Q: What does AM05 give for a 2D sheet of GaTeCl?
A: The ionization energy is 6.52 eV.

Task: estimate the r2SCAN meta-GGA result for Ge₂SeTe (010) [Cm] (10.1 Å film).
Answer: ionization energy 5.04 eV